With r²SCAN with a full core hole, we obtain for the mean spectrum of 32 random O atoms in low-density amorphous InGaZnO4 (4.75 g/cm³) (defect-free, 1 eV broadening, energy axis calibrated against the measured ZnO peak) (remark: such values missed their lab check; a learned potential made the glass) an onset of the O K-edge absorption (where the cross-section reaches 0.25 Mb) of 531.75 eV, a centroid of the O K-edge absorption (over 528 to 548 eV) of 538.51 eV and a peak energy of the O K-edge absorption (the only peak) of 534.6 eV.